Computed values

c-[C(CHC)CCHCHCH]* + O* → c-[C(CHC)CCCHCH]* + OH* on Ru(0001) by harmonic transition-state theory on r²SCAN+rVV10//rev-vdW-DF2 (remark: the same calculation in rev-vdW-DF2 missed its lab check on barriers) => log10 of the forward rate constant in s⁻¹ at 200 °C, per site at unit coverages -4.7, log10 of the forward rate constant in s⁻¹ at 300 °C, per site at unit coverages -1.7, log10 of the forward rate constant in s⁻¹ at 400 °C, per site at unit coverages 0.5, log10 of the site-normalized backward rate constant in s⁻¹ at unit coverages, 300 °C 4.5